First-principles data

| Compound | Symmetry | System | Method | Remark | Result | experimental value |
|---|---|---|---|---|---|---|
| Al$_{5}$Co$_{2}$RhRu$_{2}$ | P4/mmm, tetragonal | - | TM | - | cell volume per atom 12.5 Å³ per atom | - |
| BaBiCa | P4/nmm, tetragonal | - | HSE06 hybrid DFT | without LO-TO splitting | top zone-centre optical mode 193 cm-1 | - |
| BaPd$_{2}$Sb$_{2}$ | I4/mmm, tetragonal | under uniaxial strain of +1.2% in the [100] direction | MS-B86bl | - | cell volume per atom 25.0 Å³ per atom | - |
| CoIr$_{3}$Mn$_{4}$ | I4/mmm, tetragonal | - | DFT-LDA | - | cell volume per atom 12.6 Å³ per atom | - |
| CSe$_{2}$ | P4$_{2}$/mnm, tetragonal | at 1 GPa | r2SCAN meta-GGA | doubtful | m$_{e}$* 1.09 m_e | - |
| Co$_{2}$GaMn | P4/mmm, tetragonal | initial structure: P4/mmm, variant 1 | DFT-LDA | - | electronic DOS in a window of about ±0.2 eV centered on the Fermi energy 0.689 states/eV per atom; Fermi-surface average of v$_{F}$ 2.353 10⁵ m/s; degree of spin polarisation around E$_{F}$ 80.68 %; maximum atom-resolved spin moment 2.433 Bohr magnetons | Co2GaMn (L21, Fm-3m): ordered moment 3 μB (for Mn) |
| W3MoO12 | Cm | - | DFT (PBEsol) | doubtful | m$_{e}$* 0.37 m_e | - |
| Fe$_{4}$MnPd$_{4}$Pt$_{3}$ | Pmmm, orthorhombic | strained +3% in shear between [100] and [010] | HSE12s | not the ground state | theoretical bandgap energy 0.00 eV | - |
| C$_{6}$H$_{2}$Br$_{4}$ | P2$_{1}$/c, monoclinic | - | r2SCAN+D3(BJ) | - | m$_{e}$* 1.41 m_e | - |
| Ga$_{2}$Mg$_{2}$S$_{5}$ | P$\bar{3}$m1, trigonal | biaxially strained by +1% in the (0001) plane | BEEF-vdW | - | cell volume per atom 21.5 Å³ per atom | - |
| Nb4Se3S5 | P3m1 | - | HSE06+D3(BJ) | - | electronic DOS in a window of about ±0.4 eV centered on the Fermi energy 0.449 states/eV per atom | - |
| AlCFe$_{2}$Pd | P4/mmm, tetragonal | - | DFT-LDA | doubtful | formation enthalpy -0.16 eV/atom | - |
| RhSnTe | P2$_{1}$/c, monoclinic | biaxially strained by -1.5% in the (010) plane | r2SCAN meta-GGA | - | cell volume per atom 22.1 Å³ per atom | - |
| Hg$_{3}$Se$_{5}$TeZn$_{3}$ | P3m1, trigonal | - | SevenNet-l3i5 (machine-learned potential) | - | lowest zone-center optical phonon frequency (negative if imaginary) 18.18 cm-1 | - |
| CFeGaLu$_{2}$ | P4/mmm, tetragonal | - | HSE06 hybrid DFT | - | formation enthalpy -0.17 eV/atom | - |
| F$_{6}$MoNb | P4/mmm, tetragonal | - | PET-OMat-S (machine-learned potential) | - | cell volume per atom 18.3 Å³ per atom | - |